B7N2P3As2 [R3m, No. 160] by HLE16 => directionally averaged hole effective mass (harmonic mean) 0.372 m0
Ga4Al2AsSb5 [C2], +0.5% biaxial strain in the (001) plane by r2SCAN meta-GGA => directionally averaged hole effective mass (harmonic mean) 0.112 m0, elastic strain energy 0.443 meV atom⁻¹, average in-plane stress (tensile positive) 0.547 GPa
BaIn2SnO6 [R-3, No. 148] by r2SCAN meta-GGA (remark: doubtful) => directionally averaged hole effective mass (harmonic mean) 2.558 m0
CB4Cl6O [R3m, No. 160] by r2SCAN+D4 (remark: doubtful) => directionally averaged hole effective mass (harmonic mean) 6.217 m0
LaFBr2 [R3m, No. 160] by r2SCAN+D3(BJ) => directionally averaged hole effective mass (harmonic mean) 0.950 m0
Y4C3 [I-43d, No. 220], P = 1.5 GPa by GGA-PBEsol (remark: doubtful: the gap is so narrow that the bands may be inverted) => directionally averaged hole effective mass (harmonic mean) 0.110 m0
MgSiAsP [P1, No. 1], P1 ordered phase, 58% dissimilar pairs by GGA-PBEsol => directionally averaged hole effective mass (harmonic mean) 0.291 m0, relative energy vs. I212121 ordering -0.449 meV atom⁻¹
Sb2O3 [P-421c] by MS2 => directionally averaged hole effective mass (harmonic mean) 2.264 m0
Rb2Na2AuBr2Cl [P2/m, No. 10] by GGA-PBEsol (remark: doubtful) => directionally averaged hole effective mass (harmonic mean) 0.966 m0
Ge2Bi2S2Te3 [R3m] by r2SCAN+rVV10 => directionally averaged hole effective mass (harmonic mean) 0.417 m0
Ga2SiSe [I-42d, No. 122] by HLE16 => directionally averaged hole effective mass (harmonic mean) 0.322 m0, median energy of optical excitations 4.074 eV
I2Br [C2, No. 5], -0.5% axial strain in the [100] direction by rev-vdW-DF2 => directionally averaged hole effective mass (harmonic mean) 0.807 m0, elastic strain energy 0.058 meV atom⁻¹, σ_uniaxial (tensile > 0) -0.044 GPa
CClN [I4mm], at 4.5 GPa by vdW-DF3-opt1 => directionally averaged hole effective mass (harmonic mean) 1.099 m0
Li2BaPH [Cmcm] by r2SCAN+rVV10 => directionally averaged hole effective mass (harmonic mean) 0.432 m0
Cd3Zn3Se5Te [P3m1, No. 156], (0001) biaxial strain, ε = +1.6% by LDA+U => directionally averaged hole effective mass (harmonic mean) 0.237 m0, elastic strain energy 3.636 meV atom⁻¹, average in-plane stress (tensile positive) 1.565 GPa
GaSnO3 [P-31m, No. 162], with the lattice vectors of AlSnO3 by GGA-PBEsol => directionally averaged hole effective mass (harmonic mean) 0.778 m0, Hill shear modulus 32.38 GPa, E_Hill 89.82 GPa, C11 240.5 GPa, C12 112.6 GPa
K2GeI4 [I4/mmm, No. 139] by r2SCAN meta-GGA => directionally averaged hole effective mass (harmonic mean) 0.115 m0, Hill shear modulus 6.70 GPa, E_Hill 17.49 GPa, C11 35.80 GPa, C12 3.77 GPa
GeBi2Sb2Te7 [P-3m1, No. 164] by rev-vdW-DF2 (remark: doubtful: the gap is so narrow that the bands may be inverted) => directionally averaged hole effective mass (harmonic mean) 0.054 m0
C6H3F3 [C2/c, No. 15], P = 6 GPa by HSE12 (remark: doubtful) => directionally averaged hole effective mass (harmonic mean) 2.771 m0
AgAuZnSiS4 [I-4, No. 82], (001) biaxial strain, ε = +1% by optB88-vdW => directionally averaged hole effective mass (harmonic mean) 0.994 m0
Ga6P2AsSb3 [P3m1] by HSE06 hybrid DFT (remark: doubtful: the gap is so narrow that the bands may be inverted) => directionally averaged hole effective mass (harmonic mean) 0.125 m0
SnGeSSe3 [P2_1/m, No. 11] by r2SCAN+D3(BJ) => directionally averaged hole effective mass (harmonic mean) 0.498 m0
Li2SrGeSe4 [I-42m], at 2 GPa by SCAN => directionally averaged hole effective mass (harmonic mean) 0.605 m0
Tl2SnSe3 [P-1, No. 2] by SOGGA => directionally averaged hole effective mass (harmonic mean) 0.315 m0